Simulation summary

Q: What does r2SCAN give for recoil-free γ-ray resonance absorption by gold-197 in LaAgAu2Al2 [P-3m1]?
A: The QS(Au) is 0.72 mm/s, the principal component of the electric field gradient at the gold site is 6.77 ×10²¹ V/m² and the quadrupole asymmetry parameter for gold is 0.00.

Q: What does r2SCAN give for recoil-free γ-ray resonance absorption by gold-197 in Zr3PtAu2Al3 [P-62m]?
A: The QS(Au) is -1.55 mm/s, the principal component of the electric field gradient at the gold site is -14.6 ×10²¹ V/m² and the quadrupole asymmetry parameter for gold is 0.00.